{"compound": "cubic CdSe(100) on top of tetragonal RbN3(001)", "method": "r2SCAN+rVV10", "work of separation [J/m²]": 0.853, "closest atomic contact across the interface [Å]": 2.33, "interfacial dipole shift [eV]": 0.561}
{"compound": "rhombohedral Bi(0001) on top of α-Mg3Sb2(0001)", "method": "r2SCAN+rVV10", "remark": "this method failed a lab check: work of separation", "work of separation [J/m²]": 0.534}
{"compound": "Fm-3m Ir(100) on I41/a CaWO4(001)", "method": "r2SCAN+rVV10", "remark": "this method failed a lab check: work of separation", "work of separation [J/m²]": 1.06}
{"compound": "W(110) on ZrO2(−111) (baddeleyite structure)", "method": "r2SCAN+rVV10", "remark": "this method failed a lab check: a work of adhesion's change between two substrates", "work of separation [J/m²]": 1.82, "W_adh (upper limit 2 × metal surface energy) [J/m²]": 1.82, "equilibrium wetting angle θeq [degrees]": 122}
{"compound": "fcc Pt(100) on top of pyrite-type PdAs2(100)", "method": "r2SCAN+rVV10", "work of separation [J/m²]": 3.17, "closest atomic contact across the interface [Å]": 2.36, "work function of Pt minus that of PdAs2 [eV]": 0.710}
{"compound": "cubic CsBr(110) on top of rhombohedral Cs2O(0001)", "method": "r2SCAN+rVV10", "work of separation [J/m²]": 0.187, "closest atomic contact across the interface [Å]": 3.77, "interfacial dipole shift [eV]": -0.0434}
{"compound": "R-3c AlF3(10-14) on I-42d CuInSe2(110)", "method": "r2SCAN+rVV10", "work of separation [J/m²]": 0.577, "closest atomic contact across the interface [Å]": 2.23, "interfacial dipole shift [eV]": 1.38}
{"compound": "hexagonal WC(10-10) on top of tetragonal Ti5Si4(100)", "method": "r2SCAN+rVV10", "work of separation [J/m²]": 4.30, "closest atomic contact across the interface [Å]": 1.82, "work function of WC minus that of Ti5Si4 [eV]": 1.69}